DFT results

Calculations on orthorhombic lanthanum copper silicide (La2CuSi) (Pmm2) with mBEEF yield a DOS near EF (about ±0.2 eV) of 0.658 states/eV per atom and an average Fermi velocity of 2.577 10⁵ m/s.

Calculations on orthorhombic cobalt germanide (CoGe2) (Pnnm) with HSE yield a DOS near EF (about ±0.2 eV) of 0.281 states/eV per atom.